DFT results

Within HSE06 on r²SCAN geometries, an In atom (bonded to 5 O; to 6 O without the defect; 2.12 Å from the defect) at an O vacancy with one H 2.5 Å away (charge -1; as H on metal; the missing O was bonded to 1 In and 3 Zn; the metals nearest to the vacant site are Zn at 1.5 Å, Zn at 1.7 Å, In at 2.1 Å, Zn at 2.1 Å and Zn at 3.1 Å) in indium zinc oxide (amorphous, 1 In per 3 Zn) (remark: such values missed their lab check, which had only other elements; a learned potential made the glass; it may ionize in a larger cell; metals trap two of the electrons, and in HSE06 such forms are almost never as stable as charge +1) is found to have a quadrupole coupling C_Q of ¹¹⁵In of -115 MHz.
An In atom (bonded to 6 O; 2.97 Å from the defect) at interstitial H (charge -1; as a hydroxyl; nearest metals Zn at 2.4 Å, In at 2.6 Å, In at 2.9 Å, In at 3.0 Å and In at 3.0 Å) in indium zinc oxide (amorphous, 5 In per 1 Zn) was studied in HSE06 on r²SCAN geometries (remark: such values missed their lab check, which had only other elements; a learned potential made the glass; the structure isn't a minimum in HSE06; it may ionize in a larger cell; metals trap two of the electrons, and in HSE06 such forms are almost never as stable as charge +1; includes a lasting rearrangement of the glass), where its quadrupole coupling C_Q of ¹¹⁵In equals 210 MHz.
Within DFT (r2SCAN), an In atom (bonded to 6 O; 2.61 Å from the defect) at interstitial H (charge -1; as a hydroxyl; nearest metals In at 2.6 Å, In at 2.6 Å, In at 2.7 Å, In at 2.7 Å and In at 3.1 Å) in amorphous In-Ga oxide (In:Ga = 3:1) (remark: such values missed their lab check, which had only other elements; a learned potential made the glass; metals trap two of the electrons, and in HSE06 such forms are almost never as stable as charge +1; includes a lasting rearrangement of the glass) is found to have a quadrupole coupling C_Q of ¹¹⁵In of -65 MHz and a field-gradient asymmetry η of 0.21.
Within r²SCAN with semicore states, an In atom (bonded to 6 O at 2.07 to 2.37 Å) in indium gallium oxide (amorphous, 2 In per 1 Ga) (no defects, quench #8) (remark: such values missed their lab check, which had only other elements; a learned potential made the glass) is found to have a quadrupole coupling C_Q of ¹¹⁵In of -198 MHz.